Calculations on substitutional hafnium on the niobium site (next to 8 Nb) in Nb3Ru (Fm-3m) (1/24 substitution) with rev-vdW-DF2 (remark: doubtful: it includes the strain energy of another functional's geometry) yield a substitution energy of 0.46 eV.

With DFT-r2SCAN, we obtain for substitutional platinum on the copper site in CuIrMo6 (Pm-3) (1/4 substitution) a substitution energy of -1.02 eV.

With PET-OMat-S (machine-learned potential), we obtain for substitutional aluminum on the gallium site in GaTi3 (Pm-3n) (1/8 substitution) a substitution energy of 0.37 eV.

Calculations on substitutional hydrogen on the oxygen site (next to 2 Cd, 1 Ga and 1 In) in CdGaInO4 (Cm) (1/16 substitution) with SevenNet-l3i5 (machine-learned potential) yield a substitution energy of 2.93 eV.

Calculations on substitutional hafnium on the lutetium site in AlAuLu (P31m) (1/9 substitution) with PET-OMAD-S (machine-learned potential) yield a substitution energy of 0.66 eV.

Calculations on substitutional antimony on the niobium site in NbO4Sc (Pnc2) (1/8 substitution) with PET-OMat-S+D3(BJ) (machine-learned potential) yield a substitution energy of 3.82 eV.

Calculations on substitutional arsenic on the sulfur site (site 3 of 4) in Hf3PtS8 (C2/m) (1/24 substitution) with PET-OMat-S (machine-learned potential) (remark: doubtful: it includes the strain energy of another functional's geometry) yield a substitution energy of 2.10 eV.

Calculations on substitutional tin on the gallium site (site 1 of 2) in ordered In1.5Ga0.5O3 (R-3) (1/4 substitution) with DFT-r2SCAN (remark: doubtful) yield a substitution energy of 1.68 eV.

With OFR2, we obtain for substitutional gold on the palladium site in Al4Ga2LaPd (P4/mmm) (1/4 substitution) (remark: doubtful: it includes the strain energy of another functional's geometry) a substitution energy of 0.90 eV.

With DFT (LDA), we obtain for substitutional sodium on the magnesium site in H4Mg2Ru (Cmcm) (1/16 substitution) (remark: doubtful: it includes the strain energy of another functional's geometry) a substitution energy of 1.59 eV.

Calculations on substitutional lithium on the palladium site in AlPd (P2_13) (1/16 substitution) with DFT (LDA) (remark: doubtful: it includes the strain energy of another functional's geometry) yield a substitution energy of 1.19 eV.

Calculations on substitutional lithium on the silver site in AgCu2GaSc4 (R-3m) (1/4 substitution) with MACE-MPA-0 (machine-learned potential) yield a substitution energy of 0.76 eV.

Calculations on substitutional thallium on the cadmium site in ordered Cd0.5Zn0.5SiAs2 (I-4) (1/5 substitution) with DFT-PBEsol yield a substitution energy of 1.36 eV.

Calculations on substitutional copper on the lead site in O3PbZr (Imma) (1/8 substitution) with DFT-PBEsol yield a substitution energy of 3.52 eV.

With DFT-r2SCAN, we obtain for substitutional cobalt on the iron site in FeNb6Sn (Pm-3) (1/4 substitution) (remark: doubtful) a substitution energy of -1.89 eV.

Calculations on Cr substituting for Al in V3Al (Pm-3n) (1 in 8) with SevenNet-l3i5 (machine-learned potential) yield a substitution energy of -0.02 eV.

Calculations on substitutional arsenic on the aluminum site (next to 9 Al and 5 Ru) in Al3Ru2 (I4/mmm) (1/27 substitution) with r2SCAN-L (remark: doubtful: it includes the strain energy of another functional's geometry) yield a substitution energy of 0.76 eV.

With DFT-PBEsol, we obtain for substitutional nitrogen on the oxygen site (site 8 of 8) in HfNbO8Ti2 (Pmm2) (1/16 substitution) a substitution energy of 3.04 eV.

Calculations on substitutional sulfur on the oxygen site in NOP (Cc) (1/12 substitution) with SevenNet-l3i5 (machine-learned potential) yield a substitution energy of 3.50 eV.

With PET-OMat-S (machine-learned potential), we obtain for Nb substituting for Ta (next to 5 As, 3 P and 3 Ta) in Ta3MoAs4P4 (Cm) (1 in 9) a substitution energy of -0.11 eV.

Calculations on Pt substituting for Pd in SrCa2Pd2 (P4/mbm) (1 in 12) with DFT-r2SCAN yield a substitution energy of -0.71 eV.

Calculations on substitutional sulfur on the selenium site in skippenite (Bi2Se2Te) (R-3m) (1/14 substitution) with rVV10 yield a substitution energy of -0.10 eV.

With r2SCAN+SOC, we obtain for substitutional germanium on the gallium site in C2GaV3 (P6_3/mmc) (1/8 substitution) a substitution energy of 0.31 eV.

With MACE-MPA-0 (machine-learned potential), we obtain for substitutional tungsten on the titanium site (site 1 of 4) in CN4Ti8 (P-4m2) (1/16 substitution) a substitution energy of 1.59 eV.

Calculations on substitutional copper on the zinc site in ordered Cd0.5Zn0.5Te (R3m) (1/7 substitution) with DFT-HSE06 (remark: doubtful: it includes the strain energy of another functional's geometry) yield a substitution energy of 1.56 eV.

Calculations on substitutional zirconium on the tin site in ordered Sn0.25Ge0.75O2 (P2/m) (1/4 substitution) with DFT-HSE06 (remark: doubtful: it includes the strain energy of another functional's geometry) yield a substitution energy of -5.16 eV.

Calculations on Ag substituting for Pt (13-fold site) in Pt2PdGe (Fmmm) (1 in 16) with DFT-HSE06 (remark: doubtful: it includes the strain energy of another functional's geometry) yield a substitution energy of 0.77 eV.

Calculations on Nb substituting for Sc (8-fold site) in Sc3Zn2In (P4/mmm) (1 in 12) with PET-OMat-S (machine-learned potential) yield a substitution energy of 1.11 eV.

Calculations on substitutional tin on the iron site in full-Heusler AlCo2Fe (1/8 substitution) with r2SCAN+rVV10 yield a substitution energy of 1.39 eV.

Calculations on Bi substituting for Sn in ZrRhSn (P-62c) (1 in 12) with optB88-vdW (remark: doubtful: it includes the strain energy of another functional's geometry) yield a substitution energy of 0.92 eV.

Calculations on As substituting for Te (site 2 of 6) in Be3CdZn2Te6 (P3m1) (1 in 24) with DFT-r2SCAN yield a substitution energy of 0.96 eV.

Calculations on substitutional tantalum on the yttrium site in HfN3Y2 (I4/mmm) (1/10 substitution) with PET-OMat-S (machine-learned potential) yield a substitution energy of 1.60 eV.